DFT results

Compound; System; Method; Remark; Result
B2H6 adsorbed on hydroxylated anatase TiO2(001), with 4.7 terminal OH per nm²; coverage 0.78 per nm², intact; ωB97M-V//r²SCAN+rVV10; "not checked against measurements; the real surface's reconstruction is left out"; electronic adsorption energy ΔE_ads, exothermic negative -0.34 eV
N2 adsorbate on a bare m-ZrO2(-111) slab; associative (non-dissociative) adsorption at 0.75 nm⁻²; r²SCAN+rVV10; -; electronic adsorption energy ΔE_ads, exothermic negative -0.37 eV
H2 on acac-precovered Ir(111) (3.1 acac/nm²); 1.61 nm² cell, acac: acetylacetonate; rev-vdW-DF2; "this method missed its lab check on clean surfaces; an adsorbed state may be short-lived; only a state on top of the layer, and a chemisorbed one may have been missed; it may split as it lands; the layer has a lower arrangement that the search missed; the search may have missed a lower arrangement of the layer"; adsorbate binding energy (negative = attractive) -0.05 eV
Ti(OiPr)4 adsorbed on hydroxylated monoclinic HfO2(-111), with 2.3 terminal OH, 2.3 bridging OH and 2.3 H2O per nm²; associative (non-dissociative) adsorption at 0.57 nm⁻²; RPBE-D3//r²SCAN+rVV10; "not checked against measurements; a bond of the surface opens"; electronic adsorption energy ΔE_ads, exothermic negative -1.65 eV
N2O on unpassivated amorphous InGaZnO4; associative (non-dissociative) adsorption at 0.86 nm⁻²; r²SCAN+rVV10; "not checked against measurements; one small patch, and a learned potential made the glass"; electronic adsorption energy ΔE_ads, exothermic negative -0.63 eV
POCl3/Cu(111), clean surface; associative (non-dissociative) adsorption at 1.14 nm⁻²; r²SCAN+rVV10; "this method missed its lab check; at best metastable, as a reacted form is lower in r2SCAN+rVV10"; electronic adsorption energy ΔE_ads, exothermic negative -0.59 eV
HCOOH on non-crystalline Al2O3 with 7.2 F per nm²; associative (non-dissociative) adsorption at 0.90 nm⁻²; ωB97M-V//r²SCAN+rVV10; "not checked against measurements; one small patch, and a learned potential made the glass; the surface is metastable, as it has a lower form"; electronic adsorption energy ΔE_ads, exothermic negative -1.70 eV
adsorbed InCl3 on unpassivated Si(100) with a p(2×2) buckled-dimer reconstruction; associative (non-dissociative) adsorption at 0.85 nm⁻²; rev-vdW-DF2//r²SCAN+rVV10; "the same calculation in r2SCAN+rVV10 missed its lab check; partly dissociated, with a bond stretched by over 18%; counts from the monomer, though the vapour can be largely dimers; at best metastable, as a reacted form is lower in r2SCAN+rVV10"; electronic adsorption energy ΔE_ads, exothermic negative -3.30 eV
Ta(NMe2)5 adsorbed on bare cubic TaN(100), distorted; coverage 0.65 per nm², intact; r²SCAN+rVV10; "this method missed its lab check; partly dissociated, with a bond stretched by over 18%; the thin slab distorts; the surface is metastable, as it has a lower form"; electronic adsorption energy ΔE_ads, exothermic negative -2.96 eV
adsorbed HF on Mo(110) with preadsorbed O at 6.2 atoms/nm²; supercell area of 1.12 nm²; r²SCAN+rVV10//rev-vdW-DF2; the same calculation in rev-vdW-DF2 missed its lab check on clean surfaces; "adsorbate binding energy (negative = attractive) -0.56 eV; weakening of adsorption relative to the clean surface (positive if weaker) -0.16 eV"
N2O adsorbate on Ru(0001) precovered with ethylcyclopentadienyl at an areal density of 1.9 nm⁻²; supercell area of 1.59 nm²; optB88-vdW//rev-vdW-DF2; the same calculation in rev-vdW-DF2 missed its lab check on clean surfaces; adsorbate binding energy (negative = attractive) -1.57 eV
CF3/CoSi2(111), clean surface, Si-Co-Si trilayer termination; associative (non-dissociative) adsorption at 0.91 nm⁻²; vdW-DF2; "not checked against measurements; at best metastable, as a reacted form is lower in r2SCAN+rVV10"; electronic adsorption energy ΔE_ads, exothermic negative -2.04 eV